Computed values

* orthorhombic V<sub>2</sub>SnGe (Pmmm, orthorhombic): DFT-PBEsol calculated density 7.754 g/cm³, mean nearest-neighbour distance 2.629 Å, lattice parameter a 3.422 Å, length of lattice vector b 3.991 Å, c lattice constant 4.598 Å, average distance from the Sn site to its 12 nearest neighbors 2.846 Å
* rhombohedral Zn<sub>5</sub>S<sub>2</sub>Se<sub>2</sub>Te (R3m, rhombohedral): DFT-PBEsol theoretical min. direct gap 0.322 eV
* trigonal CrTiMoN<sub>3</sub> (P3m1, trigonal): MACE-MPA-0 (machine-learned potential) formation energy per atom -0.8 eV per atom
* tetragonal Y<sub>2</sub>O<sub>2</sub>Te (I4/mmm, tetragonal), under biaxial strain of +2% in the (001) plane, other dimensions fixed: DFT-r2SCAN electron effective mass 1.50 m₀